First-principles data

Crystal & Symmetry & Functional & Remark & CBM effective mass [m0] \\
\hline
ordered Hf$_{0.5}$Ti$_{0.5}$O$_2$ & Pc & GGA-PBE & doubtful & 2.87 \\